ScInAl$_{2}$N$_{4}$ (space group R-3m), (11-20) face, 6.2 Å slab by LAK → EA 4.3 eV
Sn$_{3}$S$_{2}$TeSe$_{3}$, two-dimensional structure by DFT-PBEsol (remark: doubtful) → EA 5.4 eV
Al$_{6}$SbAs$_{5}$ (space group P31m), (10-10) face, 6.1 Å slab by HSE06@PBE → EA 4.2 eV
Sc$_{2}$AlN$_{3}$, (10-10)-oriented film, approximately 8 Å thick, {211} in cubic notation by DFT-PBEsol → EA 3.0 eV
MnP$_{2}$SnSe$_{4}$S$_{2}$, two-dimensional structure by DFT (LDA) → EA 4.6 eV
monoclinic HfO2 (space group P21/c), (010) surface, 7.7 Å film by HSE06@PBE → EA 1.6 eV [expt.: HfO2 (phase not stated): electron affinity = 2.5 eV]
cesium hexachlorogermanate, (111)-oriented film, approx. thickness 11 Å, Cu instead of the outermost Cs by DFT-PBE → EA 6.6 eV
BiSb$_{3}$Se$_{4}$Te$_{2}$ (space group Pm), two-dimensional structure, 2-layer by r2SCAN+rVV10 → EA 4.7 eV
LiGaSSe (space group Pmn21), (100) surface, 5.8 Å film by HSE06@PBE → EA 3.7 eV
tin monosulfide (space group Pnma), (010) face, 8.1 Å slab by DFT-PBEsol → EA 4.1 eV [expt.: SnS (Pnma): electron affinity = 3.65 eV (single crystal, 300 K, XPS and IPES)]
rock salt lutetium nitride, (001) face, 7.1 Å slab by DFT-PBE → EA 2.9 eV
HfZr$_{3}$Se$_{8}$ (space group P-3m1), two-dimensional structure, 2-layer by rev-vdW-DF2 → EA 5.4 eV
antimony oxybromide, two-dimensional structure by rSCAN → EA 5.1 eV
HfSiO4 (space group Cmmm), (010) surface, 13.0 Å film by DFT-PBEsol → EA 5.8 eV
NaLaO2, (110) film, about 8 Å thick, with Sm for the outermost La by DFT-r2SCAN → EA 2.5 eV
KMgAs (space group P4/nmm), (100) face, 9.2 Å slab by DFT-PBE → EA 2.6 eV